Calculated properties

PBE+D3(BJ) run on InNbS4 (P-6m2) finished: average DOS within approximately ±0.2 eV of the Fermi level = 0.974 states/eV per atom
PBEsol run on HfVGe2 (R-3m), on the lattice of HfTiGe2 finished: average DOS within approximately ±0.2 eV of the Fermi level = 0.739 states/eV per atom, mean carrier speed at the Fermi energy = 2.376 10⁵ m/s, spin polarization near the Fermi level = 43.63 %, largest on-site spin moment = 0.808 μB